First-principles data

vdW-DF3-opt1 gives TaAu2 (Immm) a lowest optical phonon at the zone centre (negative if imaginary) of 84.36 cm⁻¹.
DFT (r2SCAN) predicts that Pb4Ge7C5 (Pm) (at 10 GPa) has a density of states within about 0.4 eV of the Fermi level of 0.248 states/eV per atom.
r2SCAN+rVV10 gives Mn6S4SeTe (Cm) (remark: not the ground state) a net magnetic moment of 2.50 μB per atom.
r2SCAN+rVV10 predicts that Hf5S2Se8 (C2/m) has a formation energy of -1.62 eV per atom.
PET-OMat-S+D3(BJ) (machine-learned potential) gives AlGa3As3Sb (R3m) a volume of 24.3 Å³ per atom.
BEEF-vdW gives InAg4 (R-3m) a density of states within about 0.2 eV of the Fermi level of 0.300 states/eV per atom.
hybrid DFT (HSE06) gives KCsPH5 (Cm) a density of 2.086 g/cm³, a mean distance to the nearest neighbour of 2.035 Å, a lattice constant a of 8.073 Å, a lattice constant b of 4.342 Å, a lattice constant c of 9.453 Å and a β of the conventional cell of 92.16 °.
DFT (LDA) predicts that MgCd2ZnTe4 (R3m) (R3m order with 30% unlike pairs) (remark: doubtful: it includes the strain energy of another functional's geometry) has an energy relative to the R3m order with 40% unlike pairs of 0.661 meV/atom.